DFT results

With PBEsol, we obtain for PbSnTi2O6 [P4/mmm] a mean atomic volume of 12 Å3/atom.

With LDA, we obtain for Ga2AsCl [Pmn21] a mean atomic volume of 20 Å3/atom.